- Ta2S5 [Cmmm]: GGA-PBEsol calculated bandgap energy 0.0 eV